rev-vdW-DF2 run on the reaction BH2I* → BHI* + H* on Mo(321) finished: dTS(B-H), breaking bond = 2.01 Å, magnitude of the TS imaginary frequency with the slab atoms held fixed = 790 cm-1, q_ads(TS), net Bader charge = -0.95 e, ZPE correction to the forward barrier = -0.11 eV